Q: What does r2SCAN+rVV10 give for a free-standing (100) slab of tetragonal (P42/nmc) Hf0.5Zr0.5O2 with 8 cation layers (indexed with a = 3.6 Å, b = 3.6 Å, c = 5.2 Å, alternating Hf/Zr planes, (1×2) surface cell, unpassivated) (remark: not checked against measurements; it may have no barrier to the lower form; only metastable)?
A: The mean cation Bader charge in cation layer 7 (counted from the face with the higher vacuum level) is 2.65 e and the mean cation Bader charge in cation layer 8 (counted from the face with the higher vacuum level) is 2.61 e.